crystal & symmetry & method & valence-band spin splitting [meV] & spin-splitting parameter α of the valence band [eV Å] & conduction-band spin splitting [meV] & SOC-induced spin-splitting parameter α (conduction band) [eV Å] \\
\hline
CaB3O4(OH)3 & P21/c & r2SCAN + SOC & 0.00 & 0.00 & 0.00 & 0.00 \\